{"formula": "GaSb", "case": "Ge dopant on a Sb site, charge -1", "xc": "r2SCAN meta-GGA", "off-centre shift of germanium relative to the lattice site [Å]": 0.00}
{"formula": "4H-SiC", "sg": "P63mc", "case": "Ge on Si's site, 4H polytype, hexagonal (h) Si site, neutral", "xc": "r2SCAN meta-GGA", "off-centre shift of germanium relative to the lattice site [Å]": 0.00}
{"formula": "GaP", "case": "Ge dopant on a P site, charge -1", "xc": "r2SCAN meta-GGA", "off-centre shift of germanium relative to the lattice site [Å]": 0.00}
{"formula": "ZnInGaO4", "sg": "No. 160", "case": "Ge dopant on an In site, ordered model, charge +1", "xc": "r2SCAN meta-GGA", "off-centre shift of germanium relative to the lattice site [Å]": 0.00}